Task: estimate the optB88-vdW on rev-vdW-DF2 geometries result for an ordered monolayer of the alkyne C8H6 (R-C≡CH → RCC* + ½ H2, R = phenyl) on unmodified ruthenium (0001) (3.97 molecules/nm², 2 per cell) (remark: this kind of calculation missed its lab check; such changes were mostly too negative; noisy by about 0.05 eV).
Answer: coating-induced work function change -1.19 eV

Q: What does r2SCAN+rVV10 on rev-vdW-DF2 geometries give for an ordered monolayer of the phosphonic acid C8H19O3P (R-PO(OH)2 → RPO3H* + H*, R = octyl, H* on a surface anion) on clean monoclinic HfO2(001) (3.79 molecules/nm², 1 per cell) (remark: this kind of calculation missed its lab check; such changes were mostly too negative)?
A: The ΔΦ (vacuum level shift, no band bending) is -1.52 eV.

Q: What does optB88-vdW on rev-vdW-DF2 geometries give for an ordered monolayer of the thiol C18H38S (R-SH → RS* + H*, R = octadecyl, H* on a surface anion) on bare rutile TiO2(110) (3.49 molecules/nm², 2 per cell) (remark: this kind of calculation missed its lab check; sensitive to the slab's thickness; such changes were mostly too negative; protons moved, so the layer isn't quite the equation's product)?
A: The ΔΦ (vacuum level shift, no band bending) is -1.15 eV.

Q: What does optB88-vdW on rev-vdW-DF2 geometries give for an ordered monolayer of the aminosilane C16H34F3NSi (O-H* + R-SiMe2(NMe2) → O-SiMe2R* + HNMe2, R = 12,12,12-trifluorododecyl) on SiO2(101) (α-cristobalite, 4.9 single Si-OH/nm²) (2.45 molecules/nm², 2 per cell) (remark: this kind of calculation missed its lab check; such changes were mostly too negative)?
A: The ΔΦ (vacuum level shift, no band bending) is -0.47 eV.

Q: What does r2SCAN+rVV10 on rev-vdW-DF2 geometries give for an ordered monolayer of the thiol C11H24OS (R-SH → RS* + H*, R = 11-hydroxyundecyl, H* on a surface anion) on bare (0001)-oriented α-Al2O3 substrate (2.56 molecules/nm², 1 per cell) (remark: this kind of calculation missed its lab check; such changes were mostly too negative)?
A: The ΔΦ (vacuum level shift, no band bending) is 0.57 eV.

Q: What does BEEF-vdW on rev-vdW-DF2 geometries give for an ordered monolayer of the alkyne C14H26 (R-C≡CH → RCC* + ½ H2, R = dodecyl) on bare Mo(110) (4.77 molecules per nm², 1 per cell) (remark: this kind of calculation missed its lab check; such changes were mostly too negative)?
A: The coating-induced work function change is -0.70 eV.

Task: estimate the optB88-vdW on rev-vdW-DF2 geometries result for an ordered monolayer of the phosphonic acid C11H23O3P (R-PO(OH)2 → RPO3H* + ½ H2, R = undec-10-enyl) on unmodified copper (111) (5.21 molecules/nm², 2 per cell) (remark: this kind of calculation missed its lab check; such changes were mostly too negative; noisy by about 0.05 eV).
Answer: coating-induced work function change -0.66 eV

Task: estimate the BEEF-vdW on rev-vdW-DF2 geometries result for an ordered monolayer of the phosphonic acid C2H7O3P (R-PO(OH)2 → RPO3H* + ½ H2, R = ethyl) on unmodified tungsten (110) (3.54 molecules/nm², 1 per cell) (remark: this kind of calculation missed its lab check; such changes were mostly too negative).
Answer: coating-induced work function change -2.00 eV

Q: What does BEEF-vdW on rev-vdW-DF2 geometries give for an ordered monolayer of the phosphonic acid C6H7O3P (R-PO(OH)2 → RPO3H* + ½ H2, R = phenyl) on clean (100) facet of TiN (3.74 molecules/nm², 1 per cell) (remark: this kind of calculation missed its lab check; such changes were mostly too negative)?
A: The coating-induced work function change is 0.30 eV.

Task: estimate the r2SCAN+rVV10 on rev-vdW-DF2 geometries result for an ordered monolayer of the alkene C14H28 (Si-H* + R-CH=CH2 → Si-CH2CH2R*, R = dodecyl) on 2×1 reconstruction of Si(100) with one H at each end of every dimer (3.38 molecules/nm², 2 per cell) (remark: this kind of calculation missed its lab check; such changes were mostly too negative).
Answer: ΔΦ (vacuum level shift, no band bending) -0.71 eV

Q: What does optB88-vdW on rev-vdW-DF2 geometries give for an ordered monolayer of the phosphonic acid C11H25O4P (R-PO(OH)2 → RPO3H* + H*, R = 11-hydroxyundecyl, H* on a surface anion) on bare Cu2O(111) (4.84 molecules per nm², 3 per cell) (remark: this kind of calculation missed its lab check; such changes were mostly too negative; a non-stoichiometric surface may be more stable; not every molecule is bonded to the surface; protons moved, so the layer isn't quite the equation's product; includes a rearrangement of the surface)?
A: The ΔΦ (vacuum level shift, no band bending) is -0.10 eV.

Task: estimate the r2SCAN+rVV10 on rev-vdW-DF2 geometries result for an ordered monolayer of the carboxylic acid C5H10O2 (R-COOH → RCOO* + ½ H2, R = butyl) on unmodified silver (111) (5.56 molecules/nm², 2 per cell) (remark: this kind of calculation missed its lab check; such changes were mostly too negative).
Answer: coating-induced work function change -0.21 eV

Q: What does optB88-vdW on rev-vdW-DF2 geometries give for an ordered monolayer of the carboxylic acid C12H24O2 (R-COOH → RCOO* + ½ H2, R = undecyl) on unmodified cobalt (0001) (5.44 molecules/nm², 2 per cell) (remark: this kind of calculation missed its lab check; such changes were mostly too negative; noisy by about 0.05 eV)?
A: The coating-induced work function change is -1.55 eV.

Task: estimate the rev-vdW-DF2 result for an ordered monolayer of the thiol C12H26S (R-SH → RS* + ½ H2, R = dodecyl) on bare Rh(111) (5.36 molecules per nm², 1 per cell) (remark: this kind of calculation missed its lab check; such changes were mostly too negative).
Answer: coating-induced work function change -2.02 eV